First-principles data

crystal & space group & case & functional & remark & electron affinity [eV] \\
\hline
CdGa₂HfO₆ & P-3m1, no. 164 & (11-20) facet, 3.4 Å thick & DFT-PBEsol & - & 4.22 \\
RbCaCl₃ & I4/mcm, no. 140 & (100) facet, 11.0 Å thick & DFT-PBEsol & - & 2.12 \\
BiAlO3 & Pnma & (100) surface, 10.8 Å film & BEEF-vdW & - & 3.39 \\
BaAg₂SiSe₂Te₂ & C2, no. 5 & (100) facet, 3.7 Å thick & HISS & - & 3.30 \\
InSiTe3 & P-31m & sheet, 3 layers & r²SCAN+D4 & - & 4.52 \\
CdZnO₂ & Pna2₁, no. 33 & (100) facet, 14.7 Å thick & DFT (r2SCAN) & - & 5.00 \\
Sc₂BiSbTe₆ & Pm, no. 6 & 2D sheet, layer count 1 & rev-vdW-DF2 & doubtful & 4.78 \\
Sr₂MgS₃ & P-3m1, no. 164 & (10-10) facet, 10.5 Å thick & DFT (LDA) & - & 2.98 \\
Mg₂AgGaS₄ & I-42m, no. 121 & (100) facet, 14.2 Å thick & DFT-PBEsol & - & 4.82 \\
MgY2Te4 & C2/m & (010) surface, 8.5 Å film & DFT (LDA) & - & 4.12 \\
NaAcPb₂S₄ & I4/mmm, no. 139 & (100) facet, 8.9 Å thick & BEEF-vdW & - & 3.37 \\
BaSrO₂ & P-6m2, no. 187 & (11-20) facet, 7.3 Å thick & hybrid DFT (HSE06) & - & 1.03 \\
Ca₂VO₄ & Pbam, no. 55 & (010) facet, 4.6 Å thick & r²SCAN+D3(BJ)-ATM & - & 1.49 \\
Bi₂O₂S & Pnnm, no. 58 & (001) facet, 7.6 Å thick & DFT-PBEsol & - & 3.34 \\
KHO & P2₁/c, no. 14 & (010) facet, 5.9 Å thick & HSEsol & - & 0.64 \\
AlAsO₄ & Cmmm, no. 65 & (100) facet, 6.0 Å thick & DFT (r2SCAN) & - & 8.01 \\